Simulation summary

## InSb3S6 (R3m)
PBE+D3(BJ) results
formation energy per atom: -0.43 eV atom⁻¹

## cubic CuS (Fm-3m)
GGA-PBE results
formation energy per atom: -0.08 eV atom⁻¹
expt.: CuS (covellite, P63/mmc): formation enthalpy = -53.1 kJ/mol (298.15 K)

## orthorhombic SmCrO<sub>3</sub> (Pnma)
PBE+U results
formation energy per atom: -3.18 eV atom⁻¹

## tetragonal CePtGa<sub>3</sub> (I-4m2)
LAK results
remark: doubtful: it includes the strain energy of another functional's geometry
formation energy per atom: -0.81 eV atom⁻¹

## brownmillerite Sr<sub>2</sub>In<sub>2</sub>O<sub>5</sub> (Ima2)
SevenNet-l3i5 (machine-learned potential) results
formation energy per atom: -2.11 eV atom⁻¹

## hexagonal CoCuSn<sub>2</sub> (P-6m2)
PET-OMat-S (machine-learned potential) results
formation energy per atom: -0.02 eV atom⁻¹

## hexagonal BN (P6<sub>3</sub>/mmc), initial structure: NiAs type
rev-vdW-DF2 results
formation energy per atom: 0.40 eV atom⁻¹
expt.: BN (hexagonal, P63/mmc): formation enthalpy = -254.4 kJ/mol (298 K)

## rhombohedral Nb<sub>7</sub>Pt<sub>6</sub> (R-3m)
RPBE results
formation energy per atom: -0.48 eV atom⁻¹

## cubic GaAl<sub>3</sub>N<sub>4</sub> (P-43m)
rVV10 results
formation energy per atom: -1.27 eV atom⁻¹

## PtNi4Al5 (P4/mmm)
GGA-PBE results
formation energy per atom: -0.70 eV atom⁻¹

## 3R-TaSe<sub>2</sub>
r2SCAN+D3(BJ) results
formation energy per atom: -0.92 eV atom⁻¹

## tetragonal SrAu<sub>2</sub>O<sub>4</sub> (I4<sub>1</sub>/a)
SevenNet-0 (machine-learned potential) results
formation energy per atom: -1.10 eV atom⁻¹

## trigonal GeIn<sub>3</sub>SbS<sub>7</sub> (P3m1)
rVV10 results
formation energy per atom: -0.54 eV atom⁻¹

## Hf2TiCN2 (I4mm)
MACE-MPA-0 (machine-learned potential) results
formation energy per atom: -1.56 eV atom⁻¹

## rhombohedral Mg<sub>4</sub>Zn<sub>3</sub>O<sub>7</sub> (R-3m), R-3m ordering, 14% unlike pairs
vdW-DF2 results
remark: doubtful: it includes the strain energy of another functional's geometry
formation energy per atom: -2.47 eV atom⁻¹

## SnWS2Te2 (P3m1)
MACE-MPA-0 (machine-learned potential) results
remark: doubtful: it includes the strain energy of another functional's geometry
formation energy per atom: -0.17 eV atom⁻¹